Computed values

| compound | symmetry | case | functional | volume change [%] |
|---|---|---|---|---|
| Pb2TiSiO6 | P4/mmm | under 7.5 GPa pressure | PBE | -3.673 |